Simulation summary

OFR2 predicts that Mo3Ta3CN5 (space group No. 3) has an electronic DOS in a window of about ±0.4 eV centered on the Fermi energy of 0.323 states/eV per atom.
HISS gives a neutral Zr-on-Ir antisite defect (Zr_Ir) (site 1 of 2) in Ir6TaZr (space group No. 123) (32-atom host supercell) an electronic DOS in a window of about ±0.4 eV centered on the Fermi energy of 0.285 states/eV per atom.
DFT-r2SCAN predicts that a neutral Mo vacancy (V_Mo) (site 2 of 2) in RhIrMo2 (space group No. 25) (32-atom host supercell) has an electronic DOS in a window of about ±0.4 eV centered on the Fermi energy of 0.808 states/eV per atom.
DFT (LDA) gives a neutral Te vacancy (V_Te) (site 3 of 5) in Pd4HfTe5Se5 (space group No. 156) (45-atom host supercell) an electronic DOS in a window of about ±0.4 eV centered on the Fermi energy of 0.434 states/eV per atom.
DFT-r2SCAN gives a neutral C vacancy (site 2 of 3) in HfZrCN (space group P3m1) (36-atom cell) an electronic DOS in a window of about ±0.4 eV centered on the Fermi energy of 0.241 states/eV per atom.
MS-B86bl predicts that V2Ta4C3 (space group No. 156) has an electronic DOS in a window of about ±0.4 eV centered on the Fermi energy of 0.385 states/eV per atom.
vdW-DF2 gives a neutral Cu vacancy in CuNi3Sn2Sb (space group Cm) (35-atom cell) an electronic DOS in a window of about ±0.4 eV centered on the Fermi energy of 0.474 states/eV per atom.
DFT (LDA) predicts that As incorporated on the Ti sublattice (As_Ti) in AlB2-type titanium diboride (substituted fraction x = 1/8) has an electronic DOS in a window of about ±0.4 eV centered on the Fermi energy of 0.165 states/eV per atom.
DFT-HSE06 predicts that a neutral Te vacancy (V_Te) (next to 3 Ga and 3 Ge) in InGeGaTe3 (space group No. 156) (24-atom host supercell) has an electronic DOS in a window of about ±0.4 eV centered on the Fermi energy of 0.330 states/eV per atom.
HSEsol gives a neutral vanadium-on-Cr antisite defect in Mn3Cr2V4 (space group No. 164) (36-atom host supercell) an electronic DOS in a window of about ±0.4 eV centered on the Fermi energy of 0.396 states/eV per atom.
DFT-HSE06 gives a neutral Ru vacancy (V_Ru) in RuNb2 (space group No. 139) (27-atom host supercell) an electronic DOS in a window of about ±0.4 eV centered on the Fermi energy of 0.607 states/eV per atom.
DFT-PBEsol predicts that N incorporated on the O sublattice (N_O) (site 1 of 3) in RuSrP2O8 (space group No. 12) (12.5% N-doped) has an electronic DOS in a window of about ±0.4 eV centered on the Fermi energy of 0.239 states/eV per atom, a spin polarization near the Fermi level of 25.68 %, a net spin magnetic moment per cell of 1.002 μ_B and a largest local magnetic moment (spin contribution) of 0.432 μ_B.